{"compound": "defect-pyrochlore KNbO3", "system": "stress-free", "method": "r²SCAN+rVV10", "remark": "not checked against measurements; the defect-pyrochlore cell's phonons weren't tested", "relative energy (perovskite = 0) [meV per formula unit]": 385.3}
{"compound": "4H hexagonal SrZrO3", "system": "stress-free", "method": "LDA", "remark": "not checked against measurements; the 4H hexagonal cell's phonons weren't tested", "relative energy (perovskite = 0) [meV per formula unit]": 676.4}
{"compound": "LaScO3 ilmenite", "system": "fully relaxed", "method": "HSE06 on r²SCAN+rVV10 geometries", "remark": "not checked against measurements; the ilmenite-type cell's phonons weren't tested", "relative energy (perovskite = 0) [meV per formula unit]": 650.7}
{"compound": "RbTaO3 ilmenite", "system": "fully relaxed", "method": "LDA", "remark": "not checked against measurements; the ilmenite-type cell's phonons weren't tested", "relative energy (perovskite = 0) [meV per formula unit]": 141.6}
{"compound": "hexagonal SmAlO3 with 4H stacking", "system": "fully relaxed", "method": "GGA-PBEsol", "remark": "not checked against measurements; the 4H hexagonal cell's phonons weren't tested", "relative energy (perovskite = 0) [meV per formula unit]": 516.8}
{"compound": "CaTiO3 (defect pyrochlore)", "system": "fully relaxed", "method": "LDA", "remark": "not checked against measurements; the defect-pyrochlore cell's phonons weren't tested", "relative energy (perovskite = 0) [meV per formula unit]": 1947.1}
{"compound": "hexagonal CdSnO3 with 4H stacking", "system": "fully relaxed", "method": "HSE06 on r²SCAN+rVV10 geometries", "remark": "not checked against measurements; the 4H hexagonal cell's phonons weren't tested", "relative energy (perovskite = 0) [meV per formula unit]": 256.3}
{"compound": "hexagonal SrHfO3 with 4H stacking", "system": "fully relaxed", "method": "LDA", "remark": "not checked against measurements; the 4H hexagonal cell's phonons weren't tested", "relative energy (perovskite = 0) [meV per formula unit]": 705.4}
{"compound": "CdHfO3 ilmenite", "system": "fully relaxed", "method": "HSE06 on r²SCAN+rVV10 geometries", "remark": "not checked against measurements; the ilmenite-type cell's phonons weren't tested", "relative energy (perovskite = 0) [meV per formula unit]": 5.0}
{"compound": "hexagonal PrAlO3 with 4H stacking", "system": "fully relaxed", "method": "GGA-PBEsol", "remark": "not checked against measurements; the 4H hexagonal cell's phonons weren't tested", "relative energy (perovskite = 0) [meV per formula unit]": 452.9}
{"compound": "YScO3 ilmenite", "system": "fully relaxed", "method": "HSE06 on r²SCAN+rVV10 geometries", "remark": "not checked against measurements; the ilmenite-type cell's phonons weren't tested", "relative energy (perovskite = 0) [meV per formula unit]": 170.2}
{"compound": "BaTiO3 (defect pyrochlore)", "system": "fully relaxed", "method": "LDA", "remark": "not checked against measurements; the defect-pyrochlore cell is probably only metastable; the defect-pyrochlore cell's phonons weren't tested", "relative energy (perovskite = 0) [meV per formula unit]": 1794.6}